crystal; symmetry; system; functional; remark; result
Cd6SeS3Te2; C2; -; PET-OMAD-S+D3(BJ) (machine-learned potential); -; volume 27 Å^3/atom
PtAgIrNb; Pmmm, orthorhombic; lattice fixed to that of NbIrRhPt; r2SCAN; -; "DOS near E_F (about ±0.2 eV) 0.959 states/eV per atom; ⟨v_F⟩ 3.219 10⁵ m/s; intraband plasma frequency ω_p (isotropic average) 5.167 eV; directionally averaged resistivity–mean free path product 7.894 10⁻¹⁶ Ω m²"
BaTiN2; P4/nmm; -; RS-DDH; -; computed E_gap 1.3 eV
PbMn10Si; C2/m, monoclinic; -; r2SCAN; -; net spin moment 3.1 μB per atom
1T-HfSe2; P-3m1; -1.6% uniaxial strain along [1-100]; rVV10; -; volume 26 Å^3/atom
Mg6ZnGa; Pm-3; -; HSE06; -; E_f 0.0 eV/atom
InAl3N2P2; P3m1; -; MACE-MPA-0 (machine-learned potential); -; "Voigt–Reuss–Hill shear modulus 40.05 GPa; Hill Young's modulus E_H 105.9 GPa; single-crystal elastic constant C11 140.3 GPa; single-crystal elastic constant C12 65.25 GPa; single-crystal elastic constant C13 72.33 GPa; single-crystal elastic constant C33 207.3 GPa"
CuAu3; Pm-3m, cubic; uniaxial ε_[111] = -4.5%, ε_⊥ = 0; HSE06; without LO-TO splitting; highest-frequency Γ mode without LO–TO splitting 181 cm-1
Sc2InAl2N5; R-3m; -2.4% biaxial strain in the (0001) plane; r2SCAN; -; "unit-cell edge length a 3.011 angstrom; cell length c 38.23 angstrom; density 5.455 g/cm³; average nearest-neighbor distance 2.124 angstrom; shortest bond length from In to its first coordination sphere 2.271 angstrom; longest In–neighbour distance in the first coordination sphere 2.271 angstrom"
SrCaO2; P4/mmm; -; PBEsol; without LO-TO splitting; highest-frequency Γ mode without LO–TO splitting 378 cm-1
Sn2CaAs; P4/mmm, tetragonal; lattice fixed to that of CaSn2Sb; r2SCAN; without LO-TO splitting; highest-frequency Γ mode without LO–TO splitting 162 cm-1
AuCo2Hf; P4/mmm, tetragonal; -; rVV10; -; "DOS near E_F (about ±0.2 eV) 0.538 states/eV per atom; ⟨v_F⟩ 2.470 10⁵ m/s; spin polarization P close to the Fermi level -87.05 %; largest local spin magnetic moment μ_spin 0.598 Bohr magnetons"
Al2GaN3; Imm2, orthorhombic; +1.5% axial strain in the [001] direction; MACE-MPA-0 (machine-learned potential); -; volume 11 Å^3/atom
sinoite (disilicon dinitride oxide); -; -4.5% (010) biaxial strain; PBEsol; -; "ΔE vs. the undeformed cell 46.58 meV per atom; mean in-plane stress (negative in compression) -14.01 GPa"
ZnW2O4; Fd-3m, cubic; -0.75% (111) biaxial strain; r2SCAN+SOC; -; DOS near E_F (about ±0.4 eV) 0.388 states/eV per atom
AlAg2; P-62m, hexagonal; -; PBEsol; -; E_f -0.1 eV/atom